First-principles data

With LDA, we obtain for a free-standing 2D crystal of HfSe3TeTi (Pm) (1 layer) (remark: doubtful) an E_vac − EF of 5.25 eV.
Calculations on the neutral Rh self-interstitial (Rh_i) in IO6RhSr (P312) (27-atom cell) with PBEsol yield a net magnetic moment of the simulation cell (spin only) of 1 μB and a maximum site-projected spin moment of 0.084 μB.
Calculations on P incorporated on the Se sublattice (PSe) in FeRbSe2 (C2/c) (1 in 16) with PBEsol yield a ΔE_sub of 1.27 eV.
Calculations on Sn incorporated on the Bi sublattice (SnBi) (site 1 of 2) in BiCaO3 (R3) (1 in 6) with HSE12s (remark: doubtful: the cell isn't fully relaxed) yield a theoretical largest gap near EF of 1.541 eV, a theoretical occupied-unoccupied gap of 1.086 eV, a net magnetic moment of the simulation cell (spin only) of 1 μB and a maximum site-projected spin moment of 0.181 μB.
Calculations on Mo2TaW (Immm) with EAM (force field) yield a minimum optical phonon frequency ω_min at the Γ point (imaginary modes negative) of 136.9 cm^-1.
Calculations on Co5NiS8 (I-4m2) with r2SCAN+rVV10 yield an electronic DOS in a window of about ±0.4 eV centered on the Fermi energy of 0.581 states/eV per atom.
With HSEsol, we obtain for a (010) film of CrRh2 (about 14 Å thick ({10-10} on the underlying hexagonal axes)) an electronic DOS in a window of about ±0.2 eV centered on the Fermi energy of 0.857 states/eV per atom.
With r2SCAN+D3(BJ)-ATM, we obtain for a sheet of In7GaSe8 (Cm) (2 layers) a theoretical minimum direct band gap of 1.527 eV.
With AM05, we obtain for Co incorporated on the Fe sublattice (CoFe) in BFe (Cmcm) (1 in 12) an electronic DOS in a window of about ±0.4 eV centered on the Fermi energy of 0.790 states/eV per atom and a spin polarization near the Fermi level of -47.65 %.
Calculations on Mg5Ni (P-62m) with LDA yield an electronic DOS in a window of about ±0.4 eV centered on the Fermi energy of 0.432 states/eV per atom.
With r2SCAN, we obtain for a (001) slab of AuLaS2 (Pmma) (5.8 Å film) a γ_surf of 0.30 J/m^2.
With PBEsol, we obtain for a neutral Nb monovacancy (VNb) in Co4NbNi (F-43m) (24-atom cell) an electronic DOS in a window of about ±0.4 eV centered on the Fermi energy of 1.415 states/eV per atom, a spin polarization near the Fermi level of -58.91 %, a net magnetic moment of the simulation cell (spin only) of 22.26 μB and a maximum site-projected spin moment of 1.435 μB.
With SCAN+rVV10, we obtain for a (11-20) slab of Au2CuNi3Sn6 (P-31m) (10.6 Å film) an electronic DOS in a window of about ±0.2 eV centered on the Fermi energy of 0.569 states/eV per atom.
With r2SCAN, we obtain for a neutral Zr-on-Sn antisite in a sheet of ZrSn2Se6 (36-atom cell, from the pure elements) a defect formation enthalpy ΔHf of -3.64 eV.
With rVV10+SOC, we obtain for a (110) slab of Co2MgNb (Fm-3m) (4.2 Å film) an E_vac − EF of 4.30 eV.
With MS2, we obtain for Au2MnZn (Fm-3m) an electronic DOS in a window of about ±0.4 eV centered on the Fermi energy of 0.382 states/eV per atom, a spin polarization near the Fermi level of -25.72 % and a maximum site-projected spin moment of 3.877 μB.
Calculations on a (110) slab of Ba2Nb2O7 (C2/m) (6.2 Å film) with HISS+SOC yield a theoretical minimum direct band gap of 6.094 eV.
Calculations on a neutral H interstitial (H_i) in C5Nb2TaV2 (C2/m) (30-atom cell) with optB88-vdW yield an electronic DOS in a window of about ±0.4 eV centered on the Fermi energy of 0.418 states/eV per atom.
Calculations on a neutral Ba monovacancy (VBa) (site 2 of 2) in Ba3HfO9Ti2 (P-3m1) (30-atom cell) with r2SCAN yield a mean outward NN displacement Δr around the defect of 0.022 angstrom and a maximum atomic displacement in the host lattice of 0.177 angstrom.
With LDA, we obtain for H substituting for O in Sc3SnO (Pm-3m) (1 in 8) an electronic DOS in a window of about ±0.4 eV centered on the Fermi energy of 0.821 states/eV per atom.
Calculations on Ag substituting for Cd in Cd2OSe (I-42d) (1 in 16) with r2SCAN yield a theoretical largest gap near EF of 0.202 eV and a theoretical occupied-unoccupied gap of 0.202 eV.
With SCAN+rVV10, we obtain for a (010) slab of Cu2SiTe3 (Fdd2) (12.5 Å film) an E_vac − E_CBM of 4.94 eV.
With PBEsol, we obtain for a (10-11) slab of Ce3Rh2 (R-3) (13.4 Å film) a γ_surf of 1.12 J/m^2.
With r2SCAN+SOC, we obtain for the (110) surface of YAuCuIn (F-43m) (4.8 Å film) an E_vac − EF of 3.77 eV.
With PBEsol, we obtain for V8CrW3 (C2/m) a compression modulus of 233 GPa.
With BEEF-vdW, we obtain for Al6Co5Cu (Cmmm) an electronic DOS in a window of about ±0.4 eV centered on the Fermi energy of 0.506 states/eV per atom, a spin polarization near the Fermi level of 13.61 % and a maximum site-projected spin moment of 0.394 μB.
With PET-MAD-S 1.6 (machine-learned potential), we obtain for C2ScSe2Y3 (P3m1) a minimum optical phonon frequency ω_min at the Γ point (imaginary modes negative) of 77.48 cm^-1.
With r2SCAN, we obtain for Ge4NbW (C2/m) a unit-cell edge length a of 8.974 angstrom, a lattice constant b of 3.354 angstrom, a cell parameter along the c axis of 6.705 angstrom, a density of 10.06 g cm⁻³, a ⟨dNN⟩ of 2.716 angstrom and a lattice parameter β (conventional cell) of 111.9 degrees.
Calculations on Al incorporated on the Cd sublattice (AlCd) in stannite CdCu2SnTe4 (1 in 4) with MACE-MPA-0 (machine-learned potential) yield a ΔE_sub of 0.08 eV.
Calculations on Y6PdCu5 (Cmmm) with HISS yield a theoretical energy band gap of 0.00 eV.
Calculations on Si incorporated on the Ga sublattice (SiGa) (site 2 of 3) in ordered Ga0.375Al0.625Sb (R3m) (16.7% Si) with r2SCAN yield a unit-cell edge length a of 4.379 angstrom, a cell parameter along the c axis of 84.60 angstrom, a mean dopant–neighbour distance over the 4 closest atoms of 2.607 angstrom and a volume change per atom of 0.113 %.
Calculations on the (001) surface of AlP (P42/mnm) (7.8 Å film) with PBEsol yield a γ_surf of 0.91 J/m^2.